Formula & Space group & System & experiment & Functional & Remark & Result \\
\hline
manganese orthotellurate & R3̄, No. 148 & - & - & LDA+U & not the ground state & largest atomic spin magnetic moment 4.501 μB \\
Pb₆Mn₃Sr & Cmcm, No. 63 & - & - & GGA-PBE & - & largest atomic spin magnetic moment 3.520 μB \\
FeScCsF₆ & Imma, No. 74 & - & - & r²SCAN & - & largest atomic spin magnetic moment 3.700 μB \\
Ni₃HgCs₄F₁₂ & R3̄m, No. 166 & - & - & HSE03 & - & largest atomic spin magnetic moment 1.775 μB \\
NiFe₂As₂O₈ & P2₁/c, No. 14 & - & - & PBE+U & - & largest atomic spin magnetic moment 3.750 μB \\
GaOsSr₂O₆ & Fm3̄m, No. 225 & - & - & r²SCAN & not the ground state & largest atomic spin magnetic moment 1.353 μB \\
Cr₂TlKF₆ & Fm3̄m, No. 225 & biaxially strained by +3% in the (001) plane & - & LDA & - & largest atomic spin magnetic moment 3.122 μB \\
HgMn₃Te₄ & P4̄3m, No. 215 & at p = 2 GPa & - & GGA-PBEsol & - & largest atomic spin magnetic moment 4.178 μB \\
Ca3MnRhO6 & C2/c & - & - & r²SCAN & - & largest atomic spin magnetic moment 3.730 μB \\
VSnN₂F₂ & Pm, No. 6 & - & - & GGA-PBEsol & - & largest atomic spin magnetic moment 0.693 μB \\
Al₂Co₃GeO₈ & Imm2, No. 44 & - & - & HSE & - & largest atomic spin magnetic moment 2.507 μB \\
VTi₃O₈ & Cm, No. 8 & biaxially strained by -1.5% in the (001) plane, cell otherwise fixed & - & GGA-PBE & - & largest atomic spin magnetic moment 0.874 μB; elastic strain energy 7.680 meV atom⁻¹; ⟨σ_∥⟩ (tension positive) -6.445 GPa \\
IrMn₄Li₇O₁₂ & C2, No. 5 & - & - & GGA-PBEsol & - & largest atomic spin magnetic moment 3.068 μB \\
Re₂La₃O₁₀ & C2/m, No. 12 & biaxially strained by -2.25% in the (001) plane, cell otherwise fixed & - & LAK & - & largest atomic spin magnetic moment 0.347 μB \\
La2FeAlO6 & P4/mmm & at 10 GPa & - & BLYP & doubtful & largest atomic spin magnetic moment 1.833 μB \\
Mn₂VCaO₇ & Pmmn, No. 59 & - & - & r²SCAN & - & largest atomic spin magnetic moment 2.670 μB \\
manganese silicon nitride & Cm, No. 8 & - & - & HSEsol & - & largest atomic spin magnetic moment 3.914 μB \\
Mn₅HgO₈ & F4̄3m, No. 216 & - & - & r²SCAN & - & largest atomic spin magnetic moment 4.480 μB \\
MnZrGe & Pnma, No. 62 & - & - & GGA-PBE & - & largest atomic spin magnetic moment 2.760 μB \\
PdCoNa₄ & Fmmm, No. 69 & - & - & GGA-PBE & - & largest atomic spin magnetic moment 1.750 μB \\
brannerite-type manganese metavanadate & C2/m, No. 12 & - & - & GGA-PBEsol & - & largest atomic spin magnetic moment 3.674 μB \\
Fe2MoO4 & Imma & - & - & PBE+U & - & largest atomic spin magnetic moment 4.150 μB \\
cubic calcium ruthenium trioxide & Pm3̄m, No. 221 & - & - & HSE & - & largest atomic spin magnetic moment 1.129 μB \\
Cs3CoBr5 & I4/mcm & +2% biaxial strain in the (001) plane & - & LDA & - & largest atomic spin magnetic moment 2.393 μB; elastic strain energy 1.740 meV atom⁻¹; ⟨σ_∥⟩ (tension positive) 0.397 GPa \\
Cr₈Ni₁₂B₆Sn₃ & Fm3̄m, No. 225 & - & - & GGA-PBE & - & largest atomic spin magnetic moment 0.000 μB \\
Ba3TiCr2O9 & P63/mmc & - & - & PBE+U & - & largest atomic spin magnetic moment 2.080 μB \\
manganese telluride & I4̄m2, No. 119 & at p = 6 GPa & MnTe (NiAs type, P63/mmc) at ambient pressure: ordered moment = 5 μB (for Mn) & RPBE & - & largest atomic spin magnetic moment 3.795 μB \\
K2NiO2 & I4/mmm & -3.6% biaxial strain in the (001) plane, other dimensions held & - & PW91 & - & largest atomic spin magnetic moment 1.261 μB; elastic strain energy 12.01 meV atom⁻¹; ⟨σ_∥⟩ (tension positive) -2.902 GPa \\
EuB₂ZrO₆ & R3̄c, No. 167 & - & - & PBE+U & - & largest atomic spin magnetic moment 6.730 μB \\
Fe₂Ag₂Si₂O₇ & Ama2, No. 40 & - & - & r²SCAN & - & largest atomic spin magnetic moment 3.590 μB \\
HfMoTiO6 & P3m1 & - & - & WC & - & largest atomic spin magnetic moment 1.315 μB \\
Fe₃Li₄Ge & R32, No. 155 & - & - & GGA-PBE & - & largest atomic spin magnetic moment 2.460 μB \\